{"formula": "fifth transition state in the aqueous cleavage of the Si-O bond of Si(OH)F2-OSiH3 (a cluster model of SiO2) by F⁻", "case": "4 further explicit waters, etchant at 1 mol/L, associative path; at this point: Si-O breaks", "xc": "B3LYP-D4/C-PCM", "Si(central)–O(leaving) bond length [angstrom]": 2.538, "imaginary frequency magnitude [1/cm]": 34}
{"formula": "first intermediate on the H3O⁺ acid-hydrolysis route for aqueous cleavage of the Si–O bond of Si(OH)2F–OSi(OH)3 (cluster model of SiO2)", "case": "2 further explicit waters, etchant at 1 mol/L, associative path; at this point: adduct", "xc": "B3LYP-D4/C-PCM", "Si(central)–O(leaving) bond length [angstrom]": 1.647}
{"formula": "second transition state in the aqueous cleavage of the Si-O bond of Si(C6H5)(OH)2-OSiH3 (a cluster model of a low-k film or a silane's monolayer) by HF2⁻", "case": "3 further explicit waters, etchant at 1 mol/L, associative path; at this point: H transfer", "xc": "B3LYP-D4/C-PCM", "Si(central)–O(leaving) bond length [angstrom]": 1.871, "imaginary frequency magnitude [1/cm]": 87}
{"formula": "second intermediate in the cleavage of the Si–O bond of the SiO2 cluster model SiF3-OSiH3 by HF2⁻ in aqueous solution", "case": "6 further explicit waters, etchant at 1 mol/L, associative path; at this point: adduct", "xc": "B3LYP-D4/C-PCM", "Si(central)–O(leaving) bond length [angstrom]": 1.782}
{"formula": "intermediate in the aqueous cleavage of the Si-O bond of Si(CH3)(OH)2-OSiH3 (a cluster model of a low-k organosilicate) by acid hydrolysis with H3O⁺", "case": "6 further explicit waters, etchant at 1 mol/L, associative path; at this point: adduct", "xc": "B3LYP-D4/C-PCM", "Si(central)–O(leaving) bond length [angstrom]": 1.956}
{"formula": "TS2 structure on the Si–O cleavage pathway of Si(OH)3-OSi(OH)3 (a molecular model of SiO2) reacting with H3PO4 in water", "case": "4 further explicit waters, etchant at 1 mol/L, associative path; at this point: Si-O breaks and 4 H transfers", "xc": "B3LYP-D4/C-PCM", "Si(central)–O(leaving) bond length [angstrom]": 1.923, "imaginary frequency magnitude [1/cm]": 592}
{"formula": "gas-phase protolysis SiH(N(CH3)2)(OCH3)2 + CH3OH → Si(N(CH3)2)(OCH3)3 + H2", "xc": "ωB97X-D3(BJ)", "Si–O internuclear separation for the new bond in the first-listed product [angstrom]": 1.63, "BO_Mayer(Si–O) of the new bond in product 1": 1.21, "partial atomic charge (Hirshfeld) on Si in product 1 [e]": 0.53, "internuclear distance R(H–H) of the bond created in the second product [angstrom]": 0.76, "Mayer bond order of the new H-H bond in the second product": 1.00}
{"formula": "second intermediate in the aqueous cleavage of the Si-O bond of Si-OH at a corner of the cube Si8O12, whose other corners bear H (a cluster model of SiO2) by HF2⁻", "case": "3 further explicit waters, etchant at 1 mol/L, associative path; at this point: adduct", "xc": "B3LYP-D4/C-PCM", "Si(central)–O(leaving) bond length [angstrom]": 1.893, "d(Si–F) of the new bond [angstrom]": 1.634, "∠(new bond, bond to LG) [deg]": 83}